When HfO2 (Pca21) (polar orthorhombic structure, axes b < c < a, in tension along [100], other stresses relaxed) is calculated with DFT (r2SCAN), the strain energy (at 1% tensile strain) is 1.1 meV/atom, the strain energy (at 2.5% tensile strain) is 6.8 meV/atom, the strain energy (at 3.8% tensile strain) is 14.4 meV/atom, the strain energy (at 4.4% tensile strain) is 18.9 meV/atom and the strain energy (at 5% tensile strain) is 23.6 meV/atom.